Sb2AsPO8 in Pm by PBE+D3(BJ) -> enthalpy of formation -1.6 eV atom⁻¹
wurtzite InP, (10-10) surface plane, 10.8 Å film by PBEsol -> average nearest-neighbor distance 2.506 angstrom, height difference between the highest and lowest nuclei in the film 8.930 angstrom, shortest interatomic distance 2.446 angstrom